{"compound": "amorphous In-Ga-Zn oxide (In:Ga:Zn = 1:1:2)", "system": "O atom (bonded to 1 In, 1 Ga and 1 Zn; 3.61 Å from the defect) at an O vacancy (charge 0; the missing O was bonded to 2 Ga and 1 Zn; nearest metals Zn at 1.5 Å, Ga at 1.8 Å, Ga at 2.1 Å, Zn at 3.1 Å and Zn at 3.3 Å)", "method": "DFT-r2SCAN", "remark": "not checked against measurements; a learned potential made the glass; includes a lasting rearrangement of the glass; with the core hole its sign may differ", "O 1s XPS binding energy shift (initial-state approximation) referenced to the mean of all O sites in the defect-free film [eV]": -0.45, "initial-state ΔBE(O 1s) vs. the same atom without the defect [eV]": -0.18}
{"compound": "amorphous In-Ga oxide (In:Ga = 1:2)", "system": "O atom (bonded to 2 In and 1 Ga; 2.90 Å from the defect) at interstitial H (charge +1; as a hydroxyl; nearest metals Ga at 2.2 Å, Ga at 2.4 Å, Ga at 2.5 Å, In at 2.9 Å and Ga at 3.3 Å)", "method": "DFT-r2SCAN", "remark": "not checked against measurements; a learned potential made the glass; without the cell's charged background, about 0.2 eV higher per unit of positive charge; with the core hole its sign may differ", "O 1s XPS binding energy shift (initial-state approximation) referenced to the mean of all O sites in the defect-free film [eV]": 0.20, "initial-state ΔBE(O 1s) vs. the same atom without the defect [eV]": 0.34}
{"compound": "amorphous gallium-zinc oxide (1:1 Ga:Zn)", "system": "O vacancy holding two H (charge +2)", "method": "DFT-r2SCAN", "remark": "not checked against measurements; a learned potential made the glass; without the cell's charged background, about 0.2 eV higher per unit of positive charge; with the core hole its sign may differ; some sites include a lasting rearrangement of the glass", "initial-state O 1s binding energy shift (averaged over non-hydroxyl O within 4 Å of the defect, relative to the same atoms in the defect-free structure, mean of 8 sites) [eV]": 0.19, "initial-state ΔE_B(O 1s) (mean for non-hydroxyl O within 4 Å of the defect, referenced to the same atoms in the defect-free cell, lowest of 8 sites) [eV]": 0.06, "initial-state O 1s binding energy shift (averaged over non-hydroxyl O within 4 Å of the defect, relative to the same atoms in the defect-free structure, maximum of 8 sites) [eV]": 0.31}
{"compound": "amorphous indium-zinc oxide (1:2 In:Zn)", "system": "O atom (bonded to 1 In and 4 Zn; to 1 In and 3 Zn without the defect; 2.58 Å from the defect) at interstitial H (charge -1; as H on metal; nearest metals Zn at 1.6 Å, In at 1.8 Å, Zn at 2.4 Å, Zn at 2.9 Å and Zn at 3.1 Å)", "method": "DFT-r2SCAN", "remark": "not checked against measurements; a learned potential made the glass; usually not the lowest form at this charge; without the cell's charged background, about 0.2 eV higher per unit of positive charge; with the core hole its sign may differ", "O 1s XPS binding energy shift (initial-state approximation) referenced to the mean of all O sites in the defect-free film [eV]": -0.64, "initial-state ΔBE(O 1s) vs. the same atom without the defect [eV]": -0.17}
{"compound": "amorphous In-Ga oxide (In:Ga = 3:1)", "system": "O atom (bonded to 3 In; 2.28 Å from the defect) at an O vacancy holding two H (charge 0; as two H on metals; the missing O was bonded to 2 In and 2 Ga; nearest metals Ga at 1.8 Å, In at 2.3 Å, Ga at 2.5 Å, In at 2.6 Å and Ga at 3.5 Å)", "method": "DFT-r2SCAN", "remark": "not checked against measurements; a learned potential made the glass; with the core hole its sign may differ", "O 1s XPS binding energy shift (initial-state approximation) referenced to the mean of all O sites in the defect-free film [eV]": -0.08, "initial-state ΔBE(O 1s) vs. the same atom without the defect [eV]": -0.14}
{"compound": "amorphous gallium-zinc oxide (1:5 Ga:Zn)", "system": "O atom (bonded to 4 Zn; 3.20 Å from the defect) at an O vacancy holding one H (charge +1; as H on metal; the missing O was bonded to 4 Zn; nearest metals Zn at 1.6 Å, Zn at 2.0 Å, Zn at 2.1 Å, Zn at 2.9 Å and Zn at 3.5 Å)", "method": "DFT-r2SCAN", "remark": "not checked against measurements; a learned potential made the glass; without the cell's charged background, about 0.2 eV higher per unit of positive charge; with the core hole its sign may differ", "O 1s XPS binding energy shift (initial-state approximation) referenced to the mean of all O sites in the defect-free film [eV]": 0.04, "initial-state ΔBE(O 1s) vs. the same atom without the defect [eV]": 0.08}
{"compound": "amorphous In-Ga oxide (In:Ga = 1:5)", "system": "O atom (bonded to 3 Ga; 3.15 Å from the defect) at an O vacancy holding one H (charge -1; as H on metal; the missing O was bonded to 1 In and 2 Ga; nearest metals Ga at 1.4 Å, Ga at 1.6 Å, In at 2.4 Å, Ga at 2.8 Å and Ga at 3.4 Å)", "method": "DFT-r2SCAN", "remark": "not checked against measurements; a learned potential made the glass; metals trap two of the electrons, and in HSE06 such forms are almost never as stable as charge +1; without the cell's charged background, about 0.2 eV higher per unit of positive charge; with the core hole its sign may differ", "O 1s XPS binding energy shift (initial-state approximation) referenced to the mean of all O sites in the defect-free film [eV]": -0.24, "initial-state ΔBE(O 1s) vs. the same atom without the defect [eV]": -0.22}
{"compound": "amorphous indium-zinc oxide (2:1 In:Zn)", "system": "O atom (bonded to 1 In and 3 Zn; 2.87 Å from the defect) at interstitial H (charge -1; as a hydroxyl; nearest metals Zn at 2.5 Å, Zn at 2.6 Å, Zn at 2.6 Å, In at 2.7 Å and In at 2.8 Å)", "method": "DFT-r2SCAN", "remark": "not checked against measurements; a learned potential made the glass; it may ionize in a larger cell; metals trap two of the electrons, and in HSE06 such forms are almost never as stable as charge +1; without the cell's charged background, about 0.2 eV higher per unit of positive charge; with the core hole its sign may differ", "O 1s XPS binding energy shift (initial-state approximation) referenced to the mean of all O sites in the defect-free film [eV]": 0.17, "initial-state ΔBE(O 1s) vs. the same atom without the defect [eV]": -0.13}
{"compound": "glassy Ga2O3", "system": "O atom (bonded to 3 Ga; 2.91 Å from the defect) at interstitial H (charge -1; as H on metal; nearest metals Ga at 1.5 Å, Ga at 2.2 Å, Ga at 2.7 Å, Ga at 2.8 Å and Ga at 2.9 Å)", "method": "DFT-r2SCAN", "remark": "not checked against measurements; a learned potential made the glass; usually not the lowest form at this charge; without the cell's charged background, about 0.2 eV higher per unit of positive charge; with the core hole its sign may differ", "O 1s XPS binding energy shift (initial-state approximation) referenced to the mean of all O sites in the defect-free film [eV]": 0.07, "initial-state ΔBE(O 1s) vs. the same atom without the defect [eV]": 0.31}
{"compound": "amorphous 2:1:2 indium-gallium-zinc oxide", "system": "O atom (bonded to 2 In and 2 Ga; 3.25 Å from the defect) at an O vacancy with one H 2.3 Å away (charge -1; as H on metal; the missing O was bonded to 2 In and 1 Zn; the metals nearest to the vacant site are In at 1.6 Å, In at 1.8 Å, Zn at 2.3 Å, Zn at 2.8 Å and Zn at 3.3 Å)", "method": "DFT-r2SCAN", "remark": "not checked against measurements; a learned potential made the glass; metals trap two of the electrons, and in HSE06 such forms are almost never as stable as charge +1; without the cell's charged background, about 0.2 eV higher per unit of positive charge; with the core hole its sign may differ", "O 1s XPS binding energy shift (initial-state approximation) referenced to the mean of all O sites in the defect-free film [eV]": 0.59, "initial-state ΔBE(O 1s) vs. the same atom without the defect [eV]": -0.20}
{"compound": "amorphous gallium-zinc oxide (5:1 Ga:Zn)", "system": "O atom (bonded to 2 Ga and 1 Zn; 3.15 Å from the defect) at an O vacancy holding one H (charge +1; as H on metal; the missing O was bonded to 3 Ga; nearest metals Ga at 1.7 Å, Ga at 2.3 Å, Ga at 2.5 Å, Ga at 2.9 Å and Ga at 3.3 Å)", "method": "DFT-r2SCAN", "remark": "not checked against measurements; a learned potential made the glass; without the cell's charged background, about 0.2 eV higher per unit of positive charge; with the core hole its sign may differ", "O 1s XPS binding energy shift (initial-state approximation) referenced to the mean of all O sites in the defect-free film [eV]": -0.60, "initial-state ΔBE(O 1s) vs. the same atom without the defect [eV]": -0.05}
{"compound": "amorphous 3:2:1 indium-gallium-zinc oxide", "system": "O atom (bonded to 3 In and 1 Ga; 2.41 Å from the defect) at an O vacancy (charge 0; the missing O was bonded to 3 In and 1 Ga; nearest metals Ga at 1.6 Å, In at 2.0 Å, In at 2.6 Å, In at 2.6 Å and In at 3.6 Å)", "method": "DFT-r2SCAN", "remark": "not checked against measurements; a learned potential made the glass; with the core hole its sign may differ", "O 1s XPS binding energy shift (initial-state approximation) referenced to the mean of all O sites in the defect-free film [eV]": 0.61, "initial-state ΔBE(O 1s) vs. the same atom without the defect [eV]": 0.30}
{"compound": "amorphous 1:2:1 indium-gallium-zinc oxide", "system": "O atom (neighbours Ga at 1.86 Å (which has 5 O), Ga at 1.90 Å (4 O), Zn at 2.03 Å (5 O); 2.73 Å from the defect) at interstitial H (charge -1; as H on metal; nearest metals Ga at 1.6 Å, Ga at 1.8 Å, Ga at 2.8 Å, In at 3.0 Å and Ga at 3.2 Å)", "method": "DFT-r2SCAN", "remark": "not checked against measurements; a learned potential made the glass; usually not the lowest form at this charge; without the cell's charged background, about 0.2 eV higher per unit of positive charge; with the core hole its sign may differ", "O 1s XPS binding energy shift (initial-state approximation) referenced to the mean of all O sites in the defect-free film [eV]": -0.57, "initial-state ΔBE(O 1s) vs. the same atom without the defect [eV]": -0.40}
{"compound": "amorphous In-Ga oxide (In:Ga = 1:1)", "system": "O atom (bonded to 2 In and 1 Ga; to 1 In and 2 Ga without the defect; 1.95 Å from the defect) at an O vacancy (charge +2; the missing O was bonded to 4 In; nearest metals In at 2.1 Å, In at 2.2 Å, In at 2.2 Å, In at 2.2 Å and Ga at 3.4 Å)", "method": "DFT-r2SCAN", "remark": "not checked against measurements; a learned potential made the glass; without the cell's charged background, about 0.2 eV higher per unit of positive charge; with the core hole its sign may differ", "O 1s XPS binding energy shift (initial-state approximation) referenced to the mean of all O sites in the defect-free film [eV]": -0.33, "initial-state ΔBE(O 1s) vs. the same atom without the defect [eV]": 0.15}
{"compound": "amorphous 10:1:1 indium-gallium-zinc oxide", "system": "O atom (bonded to 2 In and 1 Ga; 3.88 Å from the defect) at interstitial H (charge +1; as a hydroxyl; nearest metals In at 2.5 Å, In at 2.6 Å, In at 2.6 Å, In at 2.7 Å and In at 3.2 Å)", "method": "DFT-r2SCAN", "remark": "not checked against measurements; a learned potential made the glass; without the cell's charged background, about 0.2 eV higher per unit of positive charge; with the core hole its sign may differ", "O 1s XPS binding energy shift (initial-state approximation) referenced to the mean of all O sites in the defect-free film [eV]": -0.27, "initial-state ΔBE(O 1s) vs. the same atom without the defect [eV]": 0.09}
{"compound": "amorphous 3:1:2 indium-gallium-zinc oxide", "system": "O atom (bonded to 1 In and 2 Zn; 2.51 Å from the defect) at interstitial H (charge -1; as H on metal; nearest metals Ga at 1.7 Å, In at 1.9 Å, In at 2.3 Å, Zn at 3.2 Å and Ga at 3.5 Å)", "method": "DFT-r2SCAN", "remark": "not checked against measurements; a learned potential made the glass; usually not the lowest form at this charge; without the cell's charged background, about 0.2 eV higher per unit of positive charge; with the core hole its sign may differ", "O 1s XPS binding energy shift (initial-state approximation) referenced to the mean of all O sites in the defect-free film [eV]": -0.46, "initial-state ΔBE(O 1s) vs. the same atom without the defect [eV]": -0.32}
{"compound": "amorphous In2O3", "system": "O atom (bonded to 3 In; 3.91 Å from the defect) at interstitial H (charge -1; as a hydroxyl; nearest metals In at 2.6 Å, In at 2.7 Å, In at 2.8 Å, In at 3.5 Å and In at 3.6 Å)", "method": "DFT-r2SCAN", "remark": "not checked against measurements; a learned potential made the glass; the structure isn't a minimum in HSE06; it may ionize in a larger cell; metals trap two of the electrons, and in HSE06 such forms are almost never as stable as charge +1; includes a lasting rearrangement of the glass; without the cell's charged background, about 0.2 eV higher per unit of positive charge; with the core hole its sign may differ", "O 1s XPS binding energy shift (initial-state approximation) referenced to the mean of all O sites in the defect-free film [eV]": -0.13, "initial-state ΔBE(O 1s) vs. the same atom without the defect [eV]": 0.12}
{"compound": "amorphous In-Ga-Zn oxide (In:Ga:Zn = 5:1:3)", "system": "O atom (bonded to 3 In and 1 Zn; 3.86 Å from the defect) at interstitial H (charge +1; as a hydroxyl; nearest metals Zn at 2.4 Å, Zn at 2.5 Å, Zn at 2.5 Å, In at 2.6 Å and In at 2.7 Å)", "method": "DFT-r2SCAN", "remark": "not checked against measurements; a learned potential made the glass; the structure isn't a minimum in HSE06; includes a lasting rearrangement of the glass; without the cell's charged background, about 0.2 eV higher per unit of positive charge; with the core hole its sign may differ", "O 1s XPS binding energy shift (initial-state approximation) referenced to the mean of all O sites in the defect-free film [eV]": 0.05, "initial-state ΔBE(O 1s) vs. the same atom without the defect [eV]": -0.10}
{"compound": "amorphous gallium-zinc oxide (1:2 Ga:Zn)", "system": "O atom (bonded to 1 Ga and 2 Zn; to 2 Ga and 1 Zn without the defect; 3.60 Å from the defect) at interstitial H (charge -1; as a hydroxyl; nearest metals Ga at 2.3 Å, Ga at 2.5 Å, Ga at 2.5 Å, Zn at 3.0 Å and Zn at 3.5 Å)", "method": "DFT-r2SCAN", "remark": "not checked against measurements; a learned potential made the glass; metals trap two of the electrons, and in HSE06 such forms are almost never as stable as charge +1; without the cell's charged background, about 0.2 eV higher per unit of positive charge; with the core hole its sign may differ", "O 1s XPS binding energy shift (initial-state approximation) referenced to the mean of all O sites in the defect-free film [eV]": -0.65, "initial-state ΔBE(O 1s) vs. the same atom without the defect [eV]": -0.75}
{"compound": "amorphous 1:3:6 indium-gallium-zinc oxide", "system": "O atom (bonded to 1 In, 1 Ga and 2 Zn; 2.61 Å from the defect) at interstitial H (charge -1; as H on metal; nearest metals Zn at 1.6 Å, Zn at 1.8 Å, Zn at 2.6 Å, Ga at 2.9 Å and Ga at 3.4 Å)", "method": "DFT-r2SCAN", "remark": "not checked against measurements; a learned potential made the glass; usually not the lowest form at this charge; includes a lasting rearrangement of the glass; without the cell's charged background, about 0.2 eV higher per unit of positive charge; with the core hole its sign may differ", "O 1s XPS binding energy shift (initial-state approximation) referenced to the mean of all O sites in the defect-free film [eV]": -0.04, "initial-state ΔBE(O 1s) vs. the same atom without the defect [eV]": -0.19}
{"compound": "amorphous gallium-zinc oxide (2:1 Ga:Zn)", "system": "O atom (bonded to 3 Ga; 2.47 Å from the defect) at interstitial H (charge -1; as a hydroxyl; nearest metals Ga at 2.4 Å, Zn at 2.5 Å, Zn at 3.1 Å, Ga at 3.1 Å and Zn at 3.2 Å)", "method": "DFT-r2SCAN", "remark": "not checked against measurements; a learned potential made the glass; it may ionize in a larger cell; metals trap two of the electrons; without the cell's charged background, about 0.2 eV higher per unit of positive charge; with the core hole its sign may differ", "O 1s XPS binding energy shift (initial-state approximation) referenced to the mean of all O sites in the defect-free film [eV]": 0.17, "initial-state ΔBE(O 1s) vs. the same atom without the defect [eV]": -0.38}
{"compound": "amorphous In-Ga-Zn oxide (In:Ga:Zn = 2:3:1)", "system": "O atom (bonded to 3 Ga; to 3 Ga and 1 Zn without the defect; 2.47 Å from the defect) at an O vacancy holding one H (charge -1; as H on metal; the missing O was bonded to 3 In and 1 Ga; nearest metals Ga at 2.0 Å, In at 2.3 Å, In at 2.3 Å, In at 2.4 Å and Ga at 2.8 Å)", "method": "DFT-r2SCAN", "remark": "not checked against measurements; a learned potential made the glass; it may ionize in a larger cell; metals trap two of the electrons, and in HSE06 such forms are almost never as stable as charge +1; includes a lasting rearrangement of the glass; without the cell's charged background, about 0.2 eV higher per unit of positive charge; with the core hole its sign may differ", "O 1s XPS binding energy shift (initial-state approximation) referenced to the mean of all O sites in the defect-free film [eV]": 0.06, "initial-state ΔBE(O 1s) vs. the same atom without the defect [eV]": -0.25}
{"compound": "amorphous indium-zinc oxide (5:1 In:Zn)", "system": "O atom (bonded to 3 In and 1 Zn; 2.91 Å from the defect) at an O vacancy holding one H (charge -1; as H on metal; the missing O was bonded to 4 In; nearest metals In at 1.7 Å, In at 2.4 Å, In at 2.4 Å, In at 2.8 Å and Zn at 3.4 Å)", "method": "DFT-r2SCAN", "remark": "not checked against measurements; a learned potential made the glass; metals trap two of the electrons, and in HSE06 such forms are almost never as stable as charge +1; without the cell's charged background, about 0.2 eV higher per unit of positive charge; with the core hole its sign may differ", "O 1s XPS binding energy shift (initial-state approximation) referenced to the mean of all O sites in the defect-free film [eV]": -0.12, "initial-state ΔBE(O 1s) vs. the same atom without the defect [eV]": -0.01}
{"compound": "amorphous 3:1:1 indium-gallium-zinc oxide", "system": "O atom (bonded to 3 In; 3.61 Å from the defect) at interstitial H (charge +1; as a hydroxyl; nearest metals In at 2.6 Å, Ga at 2.7 Å, In at 2.7 Å, In at 2.9 Å and In at 3.0 Å)", "method": "DFT-r2SCAN", "remark": "not checked against measurements; a learned potential made the glass; without the cell's charged background, about 0.2 eV higher per unit of positive charge; with the core hole its sign may differ", "O 1s XPS binding energy shift (initial-state approximation) referenced to the mean of all O sites in the defect-free film [eV]": 0.32, "initial-state ΔBE(O 1s) vs. the same atom without the defect [eV]": 0.10}